First-principles data

LAK on r2SCAN geometries gives an O atom (bonded to 3 Ga; to 4 Ga without the defect; 3.03 Å from the defect) at an O vacancy holding one H (charge -1; as H on metal; the missing O was bonded to 3 Ga; nearest metals Ga at 1.9 Å, Ga at 2.0 Å, Ga at 2.5 Å, Ga at 2.9 Å and Zn at 3.0 Å) in amorphous gallium zinc oxide with an atomic Ga:Zn ratio of 5:1 (remark: such values missed their lab check; a learned potential made the glass; metals trap two of the electrons; includes a lasting rearrangement of the glass) a quadrupole coupling C_Q of ¹⁷O of 5.94 MHz.

rev-vdW-DF2 predicts that an ordered monolayer of the phosphonic acid C18H39O3P (R-PO(OH)2 → RPO3* + H2, R = octadecyl) on Ir(111) (clean surface) (1-molecule cell, 5.24 molecules/nm²) (remark: this kind of calculation missed its lab check) has a monolayer thickness (from the uncoated surface's top atom to the molecules', not counting H) of 24.8 Å.

rev-vdW-DF2 gives the band of the C-C stretch of CH3 bonded to C (mixed with the C-C stretch of CH bonded to two C and Ru; the higher in wavenumber of 2 such; one mode per cell) at the reacting site after the step O-H* + Ru(EtCp)(dmpd) → O-Ru(dmpd)* + EtCpH (dmpd = 2,4-dimethylpentadienyl) on (101) surface of α-cristobalite SiO2 with 4.9 Q³ silanols/nm² (1.6 nm² surface cell) (remark: such values missed their lab check in r2SCAN+rVV10; the product may have lower forms) a harmonic wavenumber of 1268 cm-1.

binary-encounter-Bethe (BEB) theory on G0W0 levels//ωB97X-D3(BJ) gives gaseous GeCpMe3 (name: (cyclopentadienyl)trimethylgermane) (remark: not checked against measurements) a total electron-impact ionization cross section at 70 eV of 26.0 Å², a total electron-impact ionization cross section at 100 eV of 24.9 Å², a total electron-impact ionization cross section at 200 eV of 19.3 Å², a total electron-impact ionization cross section at 500 eV of 11.1 Å² and a total electron-impact ionization cross section at 1000 eV of 6.65 Å².

r2SCAN+rVV10 predicts that one He atom in silicon-rich hydrogenated amorphous silicon nitride (SiN:H) with 13% H (modelled as Si52N56H16) (at one cell's bottleneck, in a ring of 9 Si and 5 N atoms, centred 1.33 Å from the nearest atom of the undisturbed glass, closest contact He to H 1.87 Å, at the transition state) (remark: the glass is a bond-switching model) has a Bader charge of He of -0.05 e, a largest displacement of an atom of the glass of 0.55 Å and a strain energy of the glass of 0.26 eV.

LAK on r2SCAN geometries gives an O atom (of a hydroxyl; neighbours In at 2.11 Å (which has 5 O), In at 2.46 Å (6 O), In at 2.51 Å (5 O); H at 0.977 Å; 0.98 Å from the defect) at interstitial H (charge -1; as a hydroxyl; nearest metals In at 2.6 Å, Ga at 2.8 Å, In at 2.9 Å, Ga at 3.0 Å and In at 3.1 Å) in a-InGaZnO (In:Ga:Zn = 2:3:1) (remark: such values missed their lab check; a learned potential made the glass; metals trap two of the electrons, and in HSE06 such forms are almost never as stable as charge +1; includes a lasting rearrangement of the glass; the sign means little, as η is near 1) a quadrupole coupling C_Q of ¹⁷O of -5.36 MHz and a field-gradient asymmetry η of 0.87.

harmonic transition-state theory on r2SCAN+rVV10//rev-vdW-DF2 predicts that dissociation of adsorbed CH2CHCHCH into CHCHCHCH* and H* on Al-terminated Ni2Al3(10-11) (remark: the same calculation in rev-vdW-DF2 missed its lab check on barriers) has a log10 of the forward rate constant in s⁻¹ (200 °C) of -1.3, a log10 of the forward rate constant in s⁻¹ (300 °C) of 1.4, a log10 of the forward rate constant in s⁻¹ (400 °C) of 3.2 and a log10 of the backward rate constant in s⁻¹ (300 °C, per site at unit coverages) of 3.1.

r2SCAN ΔSCF on HSE06 geometries predicts that an O atom (bonded to 2 Si at 1.64 to 1.66 Å with an angle of 154°; 2.2 Å from the defect's centre; 0.5 Å into the amorphous SiO2 from the interface) at a regular Si-Si bond with added F (charge -1; 0.3 Å into the amorphous SiO2 from the interface) in a stack of SiO2 on Si(001) (remark: atoms' shifts narrowly missed their lab check; one small model of the interface; the passivant doesn't stay bonded at the defect) has a core-level O 1s binding-energy shift (relative to the same atom without the defect) of -0.48 eV.

r2SCAN with half a core hole predicts that an O atom (of a hydroxyl; neighbours Zn at 1.90 Å (which has 4 O), Zn at 2.06 Å (4 O), In at 2.32 Å (6 O); H at 1.008 Å; 1.01 Å from the defect) at interstitial H (charge +1; as a hydroxyl; nearest metals Zn at 2.4 Å, Zn at 2.6 Å, Zn at 2.8 Å, Ga at 2.9 Å and In at 3.0 Å) in amorphous In-Ga-Zn oxide (In:Ga:Zn = 1:1:2) (remark: such values missed their lab check; a learned potential made the glass; includes a lasting rearrangement of the glass) has a shift of the onset of the O K-edge absorption (relative to the same atom without the defect) of 2.34 eV and a shift of the centroid of the O K-edge absorption (relative to the same atom without the defect) of 1.51 eV.

harmonic transition-state theory on r2SCAN+rVV10//rev-vdW-DF2 gives the reaction Ru(PhEt)(chd)* → Ru(cyclo[CH2CHCHCHCHCH])(PhEt)* + H* on Ru(0001) (PhEt: ethylbenzene, chd: 1,3-cyclohexadiene) (remark: the same calculation in rev-vdW-DF2 missed its lab check on barriers; an adsorbate's ring lies on the surface, and has nearly left its metal) a log10 of the backward rate constant in s⁻¹ (300 °C, per site at unit coverages) of -20.9.

r²SCAN gives C at the Σ11 (113)[1-10] symmetric tilt grain boundary in fcc Au (one solute atom per 0.71 nm²) (remark: this method missed its lab check) a segregation energy from an interstitial site in bulk Au (negative if bound) (most stable site) of -0.55 eV.

ωB97X-D3(BJ) predicts that the product adduct in the gas-phase ligand-exchange reaction of InF3 with BCl3 to give InClF2 and BCl2F (singlet state) has a In-F distance (bond that the reaction breaks) of 2.14 Å, a In-F Mayer bond order (bond that the reaction breaks) of 0.33, a B-Cl distance (bond that the reaction breaks) of 4.25 Å, a B-Cl Mayer bond order (bond that the reaction breaks) of 0.00, a In-Cl distance (bond that the reaction forms) of 2.25 Å and a In-Cl Mayer bond order (bond that the reaction forms) of 1.15.

r2SCAN+rVV10 predicts that a B atom (in B2H5; bonded to 3 H and B, and to 3 Cu of the surface) of the adsorbed product of the step B2H6 → H* + B2H5* (B2H6 dissociates at its B-H bond) on adsorbate-free Cu (111) facet (surface concentration Γ = 1.14 nm⁻²) (remark: the product may have lower forms) has a shortest bond length B-H of 1.24 Å, a longest bond length B-H of 1.33 Å, a bond length B-B of 1.77 Å, a shortest bond length B-Cu (to the surface) of 2.12 Å, a longest bond length B-Cu (to the surface) of 2.21 Å and a height above the adsorbate-free surface's top heavy atom of 1.7 Å.

LAK on r2SCAN+rVV10 geometries predicts that 2H-phase WSe2 (P63/mmc) with 1% P-for-Se substitution (dopant concentration 3.2×10²⁰ cm⁻³) (layered bulk, periodic dopants (q = 0), undoped r2SCAN+rVV10 cell, w/o SOC) (remark: not checked against measurements; the sampled k-points may miss some valleys) has a Fermi level below the valence band edge of 0.167 eV and a Fermi level below the conduction band edge of 1.318 eV.

r²SCAN gives He trapped at a vacancy of Ti in Ti2AlC in P63/mmc (He next to 3 Ti, one Al atom moved from its own site to a site of Ti) (remark: not checked against measurements; the lone vacancy reconstructs, with one Al atom moved from its own site to a site of Ti) a binding energy of interstitial He to the vacancy (positive if they attract, without zero-point energy) of 1.85 eV and a binding energy of interstitial He to the vacancy (positive if they attract, with zero-point energy) of 1.87 eV.

ωB97M-V/SMD//B3LYP-D4 predicts that the aqueous H2O2 etch step on an oxidized Mo nitride surface (cluster MoO2(OH)-NHMoO2OH, Mo-N bond broken, O-O bond kept) (1 M etchant, 3 more waters treated explicitly, bond from the metal to the incoming group forms first) (remark: this method missed its lab check; includes the metal's uptake of water; the metal may hold too few waters; forms with a further bridge, which can be much lower, were left out) has an electronic energy of the reactant complex relative to the separated reactants of -100.0 kJ/mol, an electronic energy of the first transition state relative to the separated reactants (Mo-O forms) of -86.2 kJ/mol, an electronic energy of the first intermediate relative to the separated reactants (with the bond whole and a new group other than water on the metal) of -93.6 kJ/mol, an electronic energy of the second transition state relative to the separated reactants (H transfer) of -63.3 kJ/mol, an electronic energy of the second intermediate relative to the separated reactants (with the bond whole and a new group other than water on the metal) of -89.7 kJ/mol and an electronic energy of the third transition state relative to the separated reactants (Mo-N breaks) of -64.1 kJ/mol.